Calculated properties

* alpha-ZrI2, sheet, 2 layers thick: HSE06+D3 cleavage energy 0.19 J/m2